Rb2Li2BaNiAs2S2 [Pmma] by r2SCANh -> computed band-gap energy 1.24 eV
Zr(TeO3)2 [P21/c] by r2SCAN meta-GGA -> computed band-gap energy 3.69 eV